DFT results

Crystal & Symmetry & Case & Theory & Remark & Result \\
\hline
reaction Mo(CH3C(CH2)(CH3)N)* → Mo* + CH3C(CH2)(CH3)N* on Si-terminated tetragonal MoSi2(112) & - & - & harmonic transition-state theory on r2SCAN+rVV10//rev-vdW-DF2 & the same calculation in rev-vdW-DF2 missed its lab check on barriers; the surface itself rearranges; no saddle, and the path may rise further & log10 of the backward rate constant in s⁻¹ (300 °C, per site at unit coverages) 5.6 \\
α-quartz silicon(IV) oxide & - & Al replacing Si adjacent to an O monovacancy, charge 0, spin 1/2, about C1 symmetry, nucleus: O with 2 Si at 1.60 to 1.62 Å, 1.6 Å from the atom with the most spin, the lower in isotropic coupling's size of 2 such & r2SCAN on HSE06 geometries & this charge is never the stable one; in a test radical the isotropic part was over 25% off the all-electron value & isotropic ¹⁷O hyperfine coupling a -40.6 MHz; axial ¹⁷O hyperfine coupling b (A∥ = a + 2b) -12.4 MHz \\
gas-phase dissociative ionization e⁻ + GeEt2Cl2 → GeEtCl2 + C2H5⁺ + 2 e⁻ & - & - & PBE0-D3(BJ)//ωB97X-D3(BJ) & not checked against measurements & thermochemical threshold energy at 0 K 11.25 eV \\
Si$_2$H$_6$ adsorbed on the clean m-ZrO$_2$($\bar{1}$11) surface & - & coverage 0.75 per nm², reacted: split into SiH3 (on O) and SiH3 (on Zr), 1 Si-Si bond opened & r2SCAN+rVV10 & not checked against measurements; other products may be lower & reactive adsorption energy from the gas (negative if exothermic) -1.37 eV \\
reaction Ru(CH2CHCH2)2(cod)(g) + 7 N2H4(g) → Ru(s) + 14 HCN(g) + 18 H2(g) & - & cod: 1,5-cyclooctadiene & RPBE//rev-vdW-DF2 & this method missed its lab check, putting depositions too far uphill & electronic reaction energy 13.60 eV; reaction free energy with each gas at 1 bar (200 °C) -7.59 eV; reaction free energy with each gas at 1 bar (300 °C) -11.00 eV; reaction free energy with each gas at 1 bar (400 °C) -14.46 eV \\
dissociative electron ionisation of isolated In(SiH$_3$) (products: In, SiH$_3$⁺, 2 e⁻) & - & - & r2SCAN-D4//ωB97X-D3(BJ) & not checked against measurements & thermochemical threshold energy at 0 K 10.26 eV \\
diffusion of the Co vacancy along the coincidence interface of B20 CoSi(001) with N-terminated TiN(111) & - & near-coincidence 6:15 cell, rotated through 0°, TiN layer under 1.5% and -2.4% in-plane strain & r²SCAN & this method missed its lab check; an idealized interface; the host has moments that may be an artifact; not relaxed in its magnetic state; the interface was relaxed in a higher electronic state & migration barrier (along [100]) 2.06 eV; migration barrier (along [010]) 2.42 eV \\
the reaction Ta(NH)I4* → Ta(HI)NI3* on N-terminated ε-TaN(10-11) & - & - & optB88-vdW//rev-vdW-DF2 & this method puts whole depositions too far uphill & reaction energy (each species adsorbed separately) 2.18 eV \\
sinoite (disilicon dinitride oxide) & - & O monovacancy, overall spin moment 1 μB when the defect charge is +1, 0 μB when it is 0 & r²SCAN & one charge is never the lowest (negative U); such values missed their lab check & effective phonon energy (charge +1, along the +1/0 configuration coordinate) 32 meV; relaxation energy (charge 0, from the geometry of charge +1) 1.75 eV; Huang Rhys factor (charge 0, from the geometry of charge +1) 34; effective phonon energy (charge 0, along the +1/0 configuration coordinate) 47 meV; emission width at 0 K (electron capture at charge +1) 0.70 eV \\
L12 Al3Sc(111) / 3 atomic planes of N-terminated rock-salt TiN(111) / L12 Al3Sc(111) junction & - & bottom to top, 1:4:1 surface-cell matching, strain up to 2.3%, close-packed rows parallel, leads aligned & r2SCAN + Landauer transport & this method missed its lab check on sharp joins of pure metals; an idealized interface & specific resistance 4.60 fΩ m²; mean electron reflection probability 71.3 %; Landauer conductance per area 0.1550 ×10¹⁵ S/m² \\
clean Si(001)-(2×1) with one subsurface Sn atom just below the reaction site & - & reaction PH3(g) → PH2* + H* (dissociative adsorption) at the two atoms of one dimer (bare Si and bare Si), 2.36 nm² slab cell & transition-state theory on RPBE//r2SCAN+rVV10 & r2SCAN+rVV10 missed its lab check on barriers & log10 of the rate of crossing the barrier in s⁻¹ (from the gas at 1 Torr, per free site, 400 °C) 2.0; log10 of the rate of crossing the barrier in s⁻¹ (from the gas at 1 Torr, per free site, 600 °C) 2.1; log10 of the rate of crossing the barrier in s⁻¹ (from the gas at 1 Torr, per free site, 800 °C) 2.2; log10 of the rate of crossing the barrier in s⁻¹ (from the gas at 1 Torr, per free site, 1000 °C) 2.3 \\
CaF2-type cobalt disilicide & - & As replacing Si & RPBE & not checked against measurements & relaxation volume 3.3 Å³; slope of the formation energy with tensile biaxial strain in the (001) plane -26 meV/%; slope of the formation energy with tensile strain under uniaxial stress along [100] -8 meV/% \\
gallium mononitride & - & Ag replacing Ga, overall spin moment 3 μB when the defect charge is +1, 2 μB when it is 0 & r²SCAN & such barriers missed their lab check, and real ones can be far lower & Marcus capture barrier (electron capture at charge +1) 2.40 eV; classical capture barrier from the configuration-coordinate curves (hole capture at charge 0) 0.00 eV; Marcus capture barrier (hole capture at charge 0) 0.00 eV \\
Br/Pt(111) with 15.0 Br atoms nm⁻² adsorbed on the originally clean surface & - & reaction 1/2 Br2(g) → Br(surface), lateral cell area of 0.80 nm² & RPBE//r2SCAN+rVV10 & r2SCAN+rVV10 missed its lab check; a rebuilt layer, which a real surface needn't reach; r2SCAN+rVV10's magnetism here may be an artefact & mean reaction energy (from zero up to this coverage) -0.45 eV; mean reaction energy (from 11.2 per nm² up to this coverage) -0.18 eV \\
gaseous GaH3(AsH3)⁺ & - & doublet, cation of: (arsine)trihydridogallium & ωB97X-D3(BJ) & - & shortest Ga-H distance (center to ligand) 1.527 Å; longest Ga-H distance (center to ligand) 1.653 Å; Ga-As distance 2.483 Å; smallest As-Ga-H angle 104 degrees; largest As-Ga-H angle 115 degrees; smallest H-Ga-H angle 56 degrees \\
gaseous HfH(NMe2)⁻ & - & anion of: (dimethylamido)hydridohafnium & ωB97M-V//ωB97X-D3(BJ) & - & ground-state spin multiplicity 2 \\
amorphous HfO$_2$, initial OH coverage 6.7 nm⁻², adsorbed HF amount 0.8 nm⁻² & - & lateral cell area of 1.20 nm² & rev-vdW-DF2//r2SCAN+rVV10 & a rebuilt layer, which a real surface needn't reach; one patch of a glass that a learned potential made & shift of the vacuum level from the unmodified surface (against the potential deep in the slab) -0.14 eV \\
4H-carborundum & - & F replacing C adjacent to N replacing C, most stable configuration of each charge state & r²SCAN & not checked against measurements & lowest principal value of the elastic dipole (positive if it expands the crystal) (charge -1, Fermi level at the valence band top) -0.5 eV; middle principal value of the elastic dipole (positive if it expands the crystal) (charge -1, Fermi level at the valence band top) 4.6 eV; highest principal value of the elastic dipole (positive if it expands the crystal) (charge -1, Fermi level at the valence band top) 22.3 eV \\
amorphous InGaO_x (In/Ga = 1/1) & - & In atom (bonded to 5 O; to 6 O without the defect; 2.39 Å from the defect) at an O vacancy (charge +2; the missing O was bonded to 2 In and 1 Ga; nearest metals In at 2.2 Å, In at 2.4 Å, Ga at 2.8 Å, Ga at 3.1 Å and Ga at 3.4 Å) & r²SCAN & not checked against measurements; a learned potential made the glass; includes a lasting rearrangement of the glass; without the cell's charged background, about 0.2 eV higher per unit of positive charge; with the core hole its sign may differ & initial-state In 1s binding-energy shift (relative to its element's mean in the defect-free film) 0.57 eV; initial-state In 1s binding-energy shift (relative to the same atom without the defect) 0.62 eV \\
gaseous AlMe2(NSi2H6) & - & name: (disilylamido)dimethylaluminium & B2GP-PLYP-D3(BJ)//ωB97X-D3(BJ) & not checked against measurements & adiabatic ionization energy 8.84 eV; adiabatic electron affinity 0.18 eV; anion vertical detachment energy 1.15 eV \\
Ru_2 cluster on α-Al$_2$O$_3$(0001) hydroxylated with 15.3 bridging OH per nm² & - & lowest-energy isomer identified, without surface reaction & GGA-PBEsol & the same calculation in r2SCAN+rVV10 missed its lab check & energy per atom relative to the bulk metal 4.77 eV; binding energy per atom against free atoms (positive if bound) 2.99 eV \\
elementary step CH$_3$CCH$_2$* → CH$_3$* + CH$_2$C* on TiN(100) with mixed N/Ti termination & - & - & rev-vdW-DF2 & not checked against measurements & reaction energy (each species adsorbed separately) 0.77 eV \\
O vacancy near the amorphous HfO$_2$/amorphous SiO$_2$ interface (model 2) & - & 1.0 Å into the amorphous HfO2 from interface 1, total charge +1, reaction: H in the O vacancy → the vacancy + H on a nearby anion & HSE & one path at one site in one model; not checked against measurements & forward barrier 2.48 eV; reverse barrier 0.19 eV; reaction energy (final less initial state) 2.29 eV \\
Pd$_5$TlSe & P4/mmm, No. 123 & DFT-r2SCAN optimised crystal structure & r2SCAN + spin-orbit coupling & - & product ρλ of resistivity and mean free path (constant mean free path, along a) 19.5 ×10⁻¹⁶ Ω m²; product ρλ of resistivity and mean free path (constant mean free path, along c) 19.4 ×10⁻¹⁶ Ω m²; product ρλ of resistivity and mean free path (constant mean free path, from the conductivity's mean over directions) 19.5 ×10⁻¹⁶ Ω m² \\
indium monoantimonide & - & P replacing In & DD-RSH-CAM & this method missed its lab check & lowest stable charge 0.00 e \\
quicksilver & Im$\bar{3}$m, No. 229 & DFT-r2SCAN optimised crystal structure & LAK & the lattice has imaginary phonons at 295 K in one or more functionals & ballistic conductance per area (across the (001) plane) 0.253 ×10¹⁵ S/m²; ballistic conductance per area (across the (110) plane) 0.269 ×10¹⁵ S/m²; ballistic conductance per area (across the (111) plane) 0.270 ×10¹⁵ S/m² \\
AlHBr$_2$* dissociation to AlBr$_2$* + H* at the (110) surface of molybdenum & - & - & harmonic transition-state theory on RPBE//rev-vdW-DF2 & - & log10 of the forward rate constant in s⁻¹ (200 °C) 12.7; log10 of the forward rate constant in s⁻¹ (300 °C) 12.8; log10 of the forward rate constant in s⁻¹ (400 °C) 12.9; log10 of the backward rate constant in s⁻¹ (300 °C, per site at unit coverages) 11.7; log10 of the reaction probability per collision from the gas (300 °C) 0.0 \\
the gas-phase reaction Si(CH3)2(N(CH3)2)2 + Si(OH)(OSiH3)3 → Si(CH3)2(N(CH3)2)(OSi(OSiH3)3) + HN(CH3)2 & - & second reactant: a molecular model of a lone silanol; surface modeled: silica & ωB97X-D3(BJ) & - & reaction entropy at 298 K and 1 bar -52.2 J/(mol K); zero-point contribution to the reaction enthalpy 8.0 kJ/mol \\
NH$_2$/NH-terminated amorphous Si$_3$N$_4$ (4.3 NH$_2$/nm², 4.3 NH/nm²) & - & reaction N-H* + MoO2Cl2 → N-MoO2Cl* + HCl at a full inhibitor layer of phenol (bound by phenol → C6H5O* + H*; 1.7 per nm²), at a gas pressure of 10 Pa, in a 1.16 nm² simulation cell & transition-state theory on rev-vdW-DF2//r2SCAN+rVV10 & not checked against measurements; its edge-sharing tetrahedra may be unusually reactive; one patch of a glass that a learned potential made; the slab has a lower form; with estimated vibrations & Arrhenius activation energy of the reaction from the adsorbed state (400 °C) 1.21 eV; log10 of the rate constant of the reaction from the adsorbed state in s⁻¹ (400 °C) 4.1; log10 of the reverse rate constant in s⁻¹ (400 °C) 10.5; Arrhenius activation energy of desorption of the gaseous product (400 °C) 0.42 eV; log10 of the rate constant of desorption of the gaseous product in s⁻¹ (400 °C) 12.1; log10 of the reaction probability per collision (400 °C) -4.4 \\
SO⁻ formation by electron attachment to gas-phase SO$_2$ with loss of a neutral oxygen atom & - & - & r2SCAN-D4//ωB97X-D3(BJ) & not checked against measurements & thermochemical threshold energy at 0 K 4.43 eV \\
elemental silicon & - & Sn at a substitutional site adjacent to Li in an interstitial position, q = +1 & r²SCAN & such values missed their lab check; one k-point can split like atoms by about 0.3 eV; the frozen core may make Si's shifts 10 to 20% too large & initial-state Si 2p binding-energy shift from the perfect crystal (mean over 2 atoms 2.1 Å from the defect's centre) 0.41 eV; initial-state Si 2p binding-energy shift from the perfect crystal (mean over 4 atoms 3.1 Å from the defect's centre) 0.44 eV; initial-state Si 2p binding-energy shift from the perfect crystal (mean over 2 atoms 3.4 Å from the defect's centre) 0.53 eV; initial-state Si 2p binding-energy shift from the perfect crystal (mean over 2 atoms 3.5 Å from the defect's centre) 0.18 eV; initial-state Si 2p binding-energy shift from the perfect crystal (one atom 4.1 Å from the defect's centre) 0.45 eV; initial-state Si 2p binding-energy shift from the perfect crystal (mean over 3 atoms 4.9 Å from the defect's centre) 0.21 eV \\
amorphous 2:1:2 indium-gallium-zinc oxide & - & O atom (bonded to 3 In and 1 Ga; 3.28 Å from the defect) at an O vacancy holding two H (charge 0; as two H on metals; the missing O was bonded to 1 In, 1 Ga and 2 Zn; nearest metals Zn at 2.0 Å, Zn at 2.0 Å, Ga at 2.5 Å, In at 2.8 Å and Zn at 3.1 Å) & LAK on r2SCAN geometries & such values missed their lab check; a learned potential made the glass; includes a lasting rearrangement of the glass & quadrupole coupling C_Q of ¹⁷O 3.09 MHz \\